Compound; Space group; System; Theory; Remark; Result
MgCu2GeTe4; I-42m; -; r2SCAN; -; lowest optical phonon at the zone centre (negative if imaginary) 49.75 cm⁻¹
NiInCu2; I-4m2; -; HSE06; -; lowest optical phonon at the zone centre (negative if imaginary) 123.5 cm⁻¹
LuIn2GaN4; P3m1; -; r2SCAN; -; "lowest optical phonon at the zone centre (negative if imaginary) 58.10 cm⁻¹; mean lattice thermal conductivity at 300 K 37.49 W/(m K); lattice thermal conductivity across the c axis at 300 K 44.30 W/(m K); lattice thermal conductivity along the c axis at 300 K 23.87 W/(m K); mean lattice thermal conductivity at 300 K with a single isotope of each element 37.93 W/(m K)"
NiTi; P21/m; +3.6% shear strain between [100] and [010]; HSE06; -; lowest optical phonon at the zone centre (negative if imaginary) 162.4 cm⁻¹
Ca2Sc2O5; P4/mmm; -; PBEsol; -; "lowest optical phonon at the zone centre (negative if imaginary) -134.4 cm⁻¹; mean electronic relative permittivity 4.423; long-wavelength refractive index (mean over directions) 2.103; birefringence (extraordinary less ordinary index) -0.055"
InGa2PBi2; I-4m2; -; PBEsol; "metallic, and in good metals electrons carry most of the heat; the lattice part leaves out scattering by electrons, so may be too high"; "lowest optical phonon at the zone centre (negative if imaginary) 18.23 cm⁻¹; lattice thermal conductivity across the c axis at 300 K 1.747 W/(m K)"
BiTeS; C2/m; -; PBEsol; -; lowest optical phonon at the zone centre (negative if imaginary) 27.69 cm⁻¹
Nb3C2P; P63/mmc; -; HSE06; -; lowest optical phonon at the zone centre (negative if imaginary) 93.95 cm⁻¹